Calculated properties

| Crystal | Space group | Case | Theory | Result |
|---|---|---|---|---|
| Ir3Rh | #221 | - | LDA (VWN) | density of states within about 0.2 eV of the Fermi level 1.022 states/eV per atom; mean Fermi velocity 6.139 10⁵ m/s |
| TiNb2Mo3 | #35 | +2.4% biaxial strain in the (100) plane | HSE06 hybrid DFT | density of states within about 0.2 eV of the Fermi level 0.803 states/eV per atom; energy relative to the unstrained cell 20.93 meV/atom; mean in-plane stress, positive in tension 8.218 GPa |
| ordered Sn0.5Ge1.5C | #156 | at 7.5 GPa | r2SCAN-L | density of states within about 0.2 eV of the Fermi level 0.132 states/eV per atom |
| TaPd2 | Cmcm | - | DFT (PBEsol) | density of states within about 0.2 eV of the Fermi level 0.585 states/eV per atom |
| Ti4MoCu3 | P4/mmm | - | r2SCAN meta-GGA | density of states within about 0.2 eV of the Fermi level 0.783 states/eV per atom; spin polarisation near the Fermi level 0.12 %; largest spin moment on one atom 0.791 μB |
| Ta3NbW2Ag2 | #25 | - | r2SCAN+rVV10 | density of states within about 0.2 eV of the Fermi level 0.839 states/eV per atom |
| BaSrZn2 | P4/mmm | - | DFT (PBEsol) | density of states within about 0.2 eV of the Fermi level 0.630 states/eV per atom; mean Fermi velocity 5.085 10⁵ m/s; shear modulus (Hill average) 18.73 GPa; Young's modulus (Hill average) 45.39 GPa; elastic constant C11 46.15 GPa; elastic constant C12 16.12 GPa |
| PbSi3Ge4 | R3m | -0.75% biaxial strain in the (0001) plane | r2SCAN meta-GGA | density of states within about 0.2 eV of the Fermi level 0.127 states/eV per atom; energy relative to the unstrained cell 1.275 meV/atom; mean in-plane stress, positive in tension -1.081 GPa |